Computed values

compound & space group & functional & remark & energy of mixing from SnGe2SiO8 and HfGe2SiO8 in the Pm structure [meV/atom] \\
\hline
HfSnGe4Si2O16 & Cm & LDA & doubtful: it includes the strain energy of another functional's geometry & 5.564 \\